First-principles data

At the PET-MAD-S 1.6+D3(BJ) (machine-learned potential) level, a two-dimensional crystal of Cl2 F4 Zr3 (remark: doubtful: the cell and its end members may not have kept one structure) shows an enthalpy of mixing from the two-dimensional end members ZrCl₂ and ZrF₂ of the same structure type of -44.54 meV per atom.